According to PBE0-D3(BJ)//ωB97X-D3(BJ), the gas-phase dissociative electron attachment e⁻ + SiF3(dmae) → SiF2(dmae)⁻ (rearranged) + F (dmae: 2-dimethylaminoethoxo) (remark: not checked against measurements) has a thermochemical threshold at 0 K of 5.03 eV.